Computed values

orthorhombic Pt₂Pd₃Mn (Cmmm, orthorhombic)
functional: r2SCAN
bulk modulus B_0: 197 GPa

orthorhombic OsY₂B₆ (Pbam, orthorhombic)
functional: r2SCAN
bulk modulus B_0: 215 GPa

tetragonal Sc₂Zr₂CBi₂ (I4/mmm, tetragonal)
functional: r2SCAN
bulk modulus B_0: 82 GPa

Ca5Sb2Te2 (Cmce)
functional: r²SCAN+rVV10
bulk modulus B_0: 40 GPa